According to scalar-relativistic PBE0, an isolated pair of neutral Br and Au atoms (lowest electronic state found, spin-unrestricted) (remark: unlike r2SCAN's) has a net number of unpaired spins at a separation of 0.35 Å of 2.
According to DD-PBE0, interstitial H in amorphous Ga-Zn oxide (Ga:Zn = 5:1) (174-atom sample no. 3, Fermi level at the conduction band minimum, against ½H2) (remark: a learned potential made the glass; the activation energy is too high, to judge by measurements) has a formation plus migration energy for long-range diffusion, from the lowest-energy site, charge state +1 of 1.66 eV.
According to HSE06 on r2SCAN+rVV10 geometries, Mg/Hf co-doped zinc-blende AlN (8.33% Mg and 8.33% Hf, as fractions of cation sites) (no applied stress, one SQS realization with cell contents Al<sub>40</sub>Mg<sub>4</sub>Hf<sub>4</sub>N<sub>48</sub>) (remark: not checked against measurements) has an energy relative to the wurtzite phase of 58.8 meV per formula unit.
According to rev-vdW-DF2, decomposition of adsorbed CoH(PF<sub>3</sub>)<sub>4</sub> to adsorbed CoH(PF<sub>3</sub>)<sub>3</sub> and adsorbed PF<sub>3</sub> on Co/Si-terminated CoSi(100) (remark: this method puts whole depositions too far uphill) has a ΔE of reaction with adsorbates at infinite separation of -2.57 eV.